A Ga atom (bonded to 4 O; 3.87 Å from the defect) at interstitial H (charge -1; as H on metal; nearest metals Zn at 1.7 Å, In at 1.9 Å, Zn at 2.7 Å, In at 2.9 Å and Ga at 3.3 Å) in InGaZnO4 with an amorphous structure was studied in HSE06 on r²SCAN geometries (remark: such values missed their lab check; a learned potential made the glass; usually not the lowest form at this charge; includes a lasting rearrangement of the glass), where its quadrupole coupling C_Q of ⁷¹Ga equals 21.6 MHz.